First-principles data

We ran rev-vdW-DF2 on a neutral Se vacancy (next to 1 Pt and 2 Sn) in a sheet of Sn2PtS4Se2 (27-atom cell) and found that its theoretical widest band gap in the vicinity of the Fermi level is 0.788 eV and its theoretical gap between the highest occupied and lowest unoccupied levels is 0.788 eV.

When the (100) surface of Cd2ZnSeTe2 (I-4m2) (11.0 Å film) is calculated with rVV10, the theoretical electronic band gap is 1.00 eV.

When LuBiO₂ (#166) is calculated with vdW-DF-cx, the DOS within ~0.2 eV of EF is 0.124 states/eV per atom, the arithmetic mean of the Voigt and Reuss shear moduli is 39.70 GPa, the Young's modulus E in the Hill approximation is 106.8 GPa, the C11 is 190.6 GPa, the C12 is 75.66 GPa and the C13 is 61.04 GPa.

We ran PBE0 on neutral V_Se (next to 1 Cd, 2 Hg and 1 Zn) in CdHgZn₂Se₄ (#6) (32-atom cell) and found that its theoretical widest band gap in the vicinity of the Fermi level is 2.608 eV and its theoretical gap between the highest occupied and lowest unoccupied levels is 2.608 eV.

When a sheet of C3N2H4I (C2/m) (2 layers) is calculated with HSE06+D3, the cleavage energy is 0.24 J m-2.

We ran DFT-r2SCAN on Cu_Zn in Ca₃ZnMnO₆ (#167) (1 in 4) (remark: not the ground state; doubtful) and found that its cell length a is 9.115 angstrom, its lattice constant c is 10.58 angstrom, its ⟨d⟩ from the doped site to its 6 NNs is 2.196 angstrom and its volumetric strain based on volume per atom is 0.145 %.

We ran DFT-r2SCAN on neutral V_S (site 3 of 3) in Mo₃ReS₆Te₂ (#25) (24-atom cell) and found that its DOS within ~0.4 eV of EF is 0.324 states/eV per atom.

When Fe₁₁Si₅ (#221) is calculated with DFT-HSE06, the DOS within ~0.4 eV of EF is 0.402 states/eV per atom, the spin polarization near the Fermi level is -44.10 % and the largest on-site spin moment is 3.090 Bohr magnetons.

When ordered Sc₀.₈Ga₀.₂N (#71) is calculated with DFT (LDA) (remark: doubtful: it includes the strain energy of another functional's geometry), the formation energy is -2.13 eV/atom.

We ran PBEsol+SOC on Ru_V in t-LaVO₄ (1 in 6) and found that its total spin moment per cell is 0.987 Bohr magnetons, its largest on-site spin moment is 0.595 Bohr magnetons and its max. abs. orbital moment on a single atom is 0.002 Bohr magnetons.

We ran DFT-r2SCAN on neutral Oᵢ in Nb₂Cr (#139) (27-atom cell) and found that its maximum host-atom displacement is 0.160 angstrom.

When Ge₆Si₉Sb (#12) (far pair) is calculated with DFT-HSE06, the theoretical widest band gap in the vicinity of the Fermi level is 0.550 eV and the theoretical gap between the highest occupied and lowest unoccupied levels is 0.000 eV.

When the (100) surface of ScInCrF6 (C2) (11.6 Å film) is calculated with DFT-r2SCAN, the largest on-site spin moment is 3.226 Bohr magnetons.

When Mn_Ti (next to 1 Rh, 1 Ta and 9 Ti) in Ti₈Ta₂Rh (#2) (1 in 24) is calculated with HSE03, the DOS within ~0.4 eV of EF is 0.916 states/eV per atom.

We ran HSEsol on a (100) slab of Cs₂GeI₄ (#139) (14.5 Å film) and found that its electron affinity χ is 3.65 eV.

We ran DFT-r2SCAN on neutral V_Mg in Mg₂CrCo₃S₈ (#166) (28-atom cell, from the pure elements) (remark: not the ground state) and found that its defect formation enthalpy ΔHf is 4.28 eV.

We ran DFT-HSE06 on TaNbMoMn (F-43m) (remark: doubtful: it includes the strain energy of another functional's geometry) and found that its formation energy is 0.26 eV/atom.

When Ta₇Cr₆ (#166) is calculated with MACE-MPA-0 (machine-learned potential), the cell volume per atom is 15.2 A^3/atom.

We ran DFT-r2SCAN on neutral Bi_Ga in ZnGaBi (#216) (24-atom cell) and found that its mean outward NN displacement Δr around the defect is 0.094 angstrom and its maximum host-atom displacement is 0.094 angstrom.

We ran MACE-MPA-0 (machine-learned potential) on Ni₄Al (#74) and found that its cell volume per atom is 11.3 A^3/atom.

We ran DFT-r2SCAN on Ti2CuAl3 (R-3m) and found that its cell length a is 5.122 angstrom and its lattice constant c is 11.91 angstrom.

When TiNbAlC (#164) is calculated with DFT-r2SCAN, the DOS within ~0.4 eV of EF is 0.324 states/eV per atom.

We ran N12 on Zr3Au2Al (Fd-3m) and found that its formation energy is -0.45 eV/atom.

When a (001) slab of Sc₅BiSe₄ (#71) (9.7 Å film) is calculated with r2SCAN+SOC, the theoretical electronic band gap is 0.00 eV.